First-principles data

Ca2LaRuO6 (space group P-1, triclinic); DFT-r2SCAN; nearest-neighbour Ru–O distance 1.95 Å; nearest-neighbour Ca–O distance 2.25 Å; nearest-neighbour La–O distance 2.41 Å
RbEuAsS3 (space group P21/c, monoclinic); r2SCAN+rVV10; nearest-neighbour As–S distance 2.24 Å; nearest-neighbour Eu–S distance 2.92 Å; nearest-neighbour Rb–S distance 3.30 Å
BaLaPtTe3 (space group Cmcm); r2SCAN+rVV10; nearest-neighbour Pt–Te distance 2.66 Å; nearest-neighbour La–Te distance 3.12 Å; nearest-neighbour Ba–Te distance 3.44 Å
CaH2At2 (space group C2/m, monoclinic); r2SCAN+rVV10; first-neighbor distance r(H–H) 0.74 Å; nearest-neighbour Ca–At distance 3.23 Å